Relaxed structures from a DFT study of the reaction NH3(g) + H* → NH2* + H2(g) (exchange with a surface group; the molecule's H atom bonds to the surface group's H atom, and the rest of the molecule stays on the surface) at a surface In atom on otherwise clean InN(10-10)

They can include metastable forms and reference structures, such as a clean host or a free molecule. Learned potentials proposed many of the starting structures, and made any amorphous part.

A slab (H21In48N49), relaxed in r2SCAN+rVV10 with the first 48 atoms held:
118
Lattice="14.1508 0 0 0 11.4112 0 0 0 25" pbc="T T F"
H 0 5.147 6
H 3.538 5.147 6
H 7.075 5.147 6
H 10.613 5.147 6
H 0 10.852 6
H 3.538 10.852 6
H 7.075 10.852 6
H 10.613 10.852 6
H 0 2.487 6.701
H 3.538 2.487 6.701
H 7.075 2.487 6.701
H 10.613 2.487 6.701
H 0 8.193 6.701
H 3.538 8.193 6.701
H 7.075 8.193 6.701
H 10.613 8.193 6.701
In 0 0 7.658
In 3.538 0 7.658
In 7.075 0 7.658
In 10.613 0 7.658
N 0 2.165 7.658
N 3.538 2.165 7.658
N 7.075 2.165 7.658
N 10.613 2.165 7.658
In 0 5.706 7.658
In 3.538 5.706 7.658
In 7.075 5.706 7.658
In 10.613 5.706 7.658
N 0 7.87 7.658
N 3.538 7.87 7.658
N 7.075 7.87 7.658
N 10.613 7.87 7.658
In 1.769 2.853 8.68
In 5.307 2.853 8.68
In 8.844 2.853 8.68
In 12.382 2.853 8.68
N 1.769 5.018 8.68
N 5.307 5.018 8.68
N 8.844 5.018 8.68
N 12.382 5.018 8.68
In 1.769 8.558 8.68
In 5.307 8.558 8.68
In 8.844 8.558 8.68
In 12.382 8.558 8.68
N 1.769 10.723 8.68
N 5.307 10.723 8.68
N 8.844 10.723 8.68
N 12.382 10.723 8.68
N 1.786 2.142 10.711
N 5.315 2.13 10.694
N 8.831 2.141 10.705
N 12.371 2.138 10.709
In 1.767 5.649 10.735
In 8.847 5.647 10.732
In 12.379 5.648 10.743
In 5.307 5.664 10.721
N 1.769 7.831 10.703
N 5.304 7.84 10.703
N 8.845 7.828 10.699
N 12.383 7.831 10.703
In 1.768 11.373 10.736
In 5.307 11.368 10.732
In 8.846 11.377 10.727
In 12.38 11.37 10.735
In 0.003 2.842 11.692
In 3.574 2.829 11.732
In 7.062 2.838 11.747
In 10.589 2.847 11.722
In 7.08 8.547 11.686
In 10.613 8.541 11.694
In -0.001 8.552 11.693
In 3.533 8.563 11.688
N 0.003 4.998 11.774
N 3.55 4.991 11.755
N 7.064 5.001 11.753
N 10.609 5.004 11.777
N 3.537 10.713 11.768
N 7.083 10.697 11.753
N 10.608 10.697 11.762
N 14.149 10.707 11.767
In 7.076 0.01 13.831
N 0.006 2.118 13.781
N 10.595 2.126 13.789
N 3.581 2.155 13.803
N 7.051 2.163 13.781
In 7.141 5.631 13.825
In 3.504 5.652 13.817
N 0.001 7.821 13.78
N 3.544 7.808 13.775
N 7.078 7.801 13.775
N 10.602 7.816 13.784
In 10.583 5.646 13.903
In 14.148 5.663 13.891
In 3.533 11.407 13.88
In 10.62 11.385 13.855
In 14.146 11.374 13.884
In 1.786 2.99 14.538
In 12.375 2.999 14.524
In 1.775 8.71 14.533
In 5.313 8.735 14.49
In 8.836 8.712 14.536
In 12.376 8.703 14.536
In 8.822 2.928 14.737
N 5.311 4.953 14.743
N 1.778 5.018 14.833
N 12.376 5.019 14.826
N 1.772 10.728 14.819
N 5.32 10.742 14.791
N 8.837 10.74 14.836
N 12.372 10.724 14.829
In 5.325 2.768 14.941
N 8.833 5 14.872
H 5.312 5.288 15.708
H 8.766 0.628 16.159
N 8.689 1.592 16.575
H 5.433 2.362 16.632
H 7.778 1.675 17.02
H 9.399 1.707 17.289

A slab (H19In48N49), relaxed in r2SCAN+rVV10 with the first 48 atoms held:
116
Lattice="14.1508 0 0 0 11.4112 0 0 0 25" pbc="T T F"
H 0 5.147 6
H 3.538 5.147 6
H 7.075 5.147 6
H 10.613 5.147 6
H 0 10.852 6
H 3.538 10.852 6
H 7.075 10.852 6
H 10.613 10.852 6
H 0 2.487 6.701
H 3.538 2.487 6.701
H 7.075 2.487 6.701
H 10.613 2.487 6.701
H 0 8.193 6.701
H 3.538 8.193 6.701
H 7.075 8.193 6.701
H 10.613 8.193 6.701
In 0 0 7.658
In 3.538 0 7.658
In 7.075 0 7.658
In 10.613 0 7.658
N 0 2.165 7.658
N 3.538 2.165 7.658
N 7.075 2.165 7.658
N 10.613 2.165 7.658
In 0 5.706 7.658
In 3.538 5.706 7.658
In 7.075 5.706 7.658
In 10.613 5.706 7.658
N 0 7.87 7.658
N 3.538 7.87 7.658
N 7.075 7.87 7.658
N 10.613 7.87 7.658
In 1.769 2.853 8.68
In 5.307 2.853 8.68
In 8.844 2.853 8.68
In 12.382 2.853 8.68
N 1.769 5.018 8.68
N 5.307 5.018 8.68
N 8.844 5.018 8.68
N 12.382 5.018 8.68
In 1.769 8.558 8.68
In 5.307 8.558 8.68
In 8.844 8.558 8.68
In 12.382 8.558 8.68
N 1.769 10.723 8.68
N 5.307 10.723 8.68
N 8.844 10.723 8.68
N 12.382 10.723 8.68
N 1.786 2.147 10.728
N 5.29 2.127 10.68
N 8.864 2.127 10.678
N 12.36 2.144 10.73
In 1.767 5.646 10.739
In 12.375 5.642 10.748
In 5.296 5.668 10.717
In 8.862 5.653 10.73
N 1.772 7.83 10.706
N 5.292 7.839 10.7
N 8.856 7.828 10.7
N 12.38 7.829 10.704
In 1.766 11.374 10.738
In 5.307 11.366 10.73
In 8.855 11.365 10.73
In 12.375 11.372 10.742
In 7.079 2.855 11.635
In 14.146 2.843 11.711
N 7.062 5.016 11.731
In 7.079 8.529 11.676
In 14.147 8.549 11.694
In 3.533 8.565 11.696
In 10.617 8.552 11.706
N 7.079 10.669 11.719
In 3.575 2.828 11.754
In 10.573 2.832 11.774
N 0.005 4.999 11.778
N 3.551 4.989 11.774
N 10.608 4.989 11.784
N -0.001 10.706 11.768
N 3.537 10.719 11.777
N 10.612 10.71 11.785
N 7.089 2.112 13.587
N 14.148 2.126 13.806
In 7.146 5.649 13.803
In 3.507 5.659 13.837
N 0.003 7.817 13.782
N 3.556 7.818 13.791
N 7.06 7.807 13.772
N 10.605 7.797 13.784
In 7.105 11.395 13.789
N 10.524 2.139 13.884
N 3.61 2.158 13.873
In 10.577 5.626 13.912
In 14.143 5.658 13.897
In 3.537 11.403 13.888
In 10.599 11.392 13.909
In 14.143 11.376 13.886
In 1.771 8.713 14.532
In 8.839 8.7 14.535
In 12.371 8.698 14.536
In 5.32 8.767 14.509
In 1.783 2.991 14.569
In 12.344 2.985 14.57
In 5.466 2.768 14.796
In 8.683 2.913 14.803
N 5.321 4.931 14.757
N 1.779 5.021 14.843
N 12.376 5.011 14.831
N 1.772 10.732 14.823
N 8.82 10.719 14.825
N 12.377 10.718 14.828
N 5.337 10.783 14.804
N 8.816 4.994 14.853
H 5.348 5.263 15.723
N 7.018 2.484 16.374
H 7.023 1.524 16.716
H 7.006 3.084 17.194
